DFT results

According to DFT (PBE), TaWSiGe in #25 (1/1 superlattice) has a density of states within about 0.4 eV of the Fermi energy of 0.489 states/eV per atom. At the WC level, Ni4Co in #87 shows a density of states within about 0.4 eV of the Fermi energy of 1.321 states/eV per atom, a spin polarisation near the Fermi level of -64.14 % and a largest on-site spin moment of 1.735 μB. At the DFT (PBE) level, Zr2MoWGe4Si4 in Pmc21 (2 + 2 superlattice) shows a density of states within about 0.4 eV of the Fermi energy of 0.380 states/eV per atom. At the DFT (PBE) level, Pd2AgSn in #225 shows a density of states within about 0.4 eV of the Fermi energy of 0.383 states/eV per atom. According to r2SCAN+rVV10, FeCoNi in #107 has a density of states within about 0.4 eV of the Fermi energy of 0.782 states/eV per atom, a spin polarisation near the Fermi level of -64.97 % and a largest on-site spin moment of 2.823 μB. According to r2SCAN meta-GGA, WC-type NbN in #187 has a density of states within about 0.4 eV of the Fermi energy of 0.103 states/eV per atom. At the DFT (PBE) level, NbMoTiVSi4 in #25 (2/2 superlattice) shows a density of states within about 0.4 eV of the Fermi energy of 0.584 states/eV per atom. At the DFT (PBE) level, NiPd in #164 (4/4 superlattice) shows a density of states within about 0.4 eV of the Fermi energy of 1.647 states/eV per atom, a spin polarisation near the Fermi level of -50.95 % and a largest on-site spin moment of 0.770 μB. According to DFT (PBE), TiSnSi2Ge4 in P2221 (2 + 2 superlattice) has a density of states within about 0.4 eV of the Fermi energy of 0.351 states/eV per atom. According to DFT (PBE), HfTiTaNbN4 in #10 (1/1 superlattice) has a density of states within about 0.4 eV of the Fermi energy of 0.401 states/eV per atom. According to DFT-LDA, VNbN2 in P-6m2 has a density of states within about 0.4 eV of the Fermi energy of 0.178 states/eV per atom. At the DFT (PBEsol) level, Fe2Co2PdPtNi2 in #47 (2/2 superlattice) shows a density of states within about 0.4 eV of the Fermi energy of 0.830 states/eV per atom, a spin polarisation near the Fermi level of -47.95 % and a largest on-site spin moment of 2.855 μB. According to DFT (PBE), MnFeCo2 in Immm has a density of states within about 0.4 eV of the Fermi energy of 1.099 states/eV per atom, a spin polarisation near the Fermi level of -10.37 % and a largest on-site spin moment of 2.722 μB. At the MS2 level, Y2HfTiC8 in #47 (1/1 superlattice) shows a density of states within about 0.4 eV of the Fermi energy of 0.217 states/eV per atom. At the WC level, TiNiCo2Si2 in #26 (1/1 superlattice) shows a density of states within about 0.4 eV of the Fermi energy of 0.757 states/eV per atom. At the DFT (PBE) level, MoSiC2 in #186 shows a density of states within about 0.4 eV of the Fermi energy of 0.451 states/eV per atom. At the DFT (PBE) level, Nb2CN in P4/nmm shows a density of states within about 0.4 eV of the Fermi energy of 0.409 states/eV per atom. According to TPSS, FeMnB2 in #31 has a density of states within about 0.4 eV of the Fermi energy of 0.538 states/eV per atom, a spin polarisation near the Fermi level of -42.10 % and a largest on-site spin moment of 1.837 μB. At the SCAN level, CoNiSi2Ge2 in #99 (1/1 superlattice) shows a density of states within about 0.4 eV of the Fermi energy of 0.245 states/eV per atom. At the DFT-LDA level, AlInMnNi in P4mm (1 + 1 superlattice) shows a density of states within about 0.4 eV of the Fermi energy of 0.543 states/eV per atom, a spin polarisation near the Fermi level of -13.80 % and a largest on-site spin moment of 3.123 μB. According to DFT (PBEsol), WGeSi in #65 has a density of states within about 0.4 eV of the Fermi energy of 0.212 states/eV per atom. According to r2SCAN meta-GGA, HfCrN2 in #164 has a density of states within about 0.4 eV of the Fermi energy of 0.251 states/eV per atom, a spin polarisation near the Fermi level of 22.36 % and a largest on-site spin moment of 2.560 μB. At the rVV10 level, AuBiPCl in #160 shows a density of states within about 0.4 eV of the Fermi energy of 0.508 states/eV per atom. According to DFT-LDA, 4H-Ag has a density of states within about 0.4 eV of the Fermi energy of 0.280 states/eV per atom.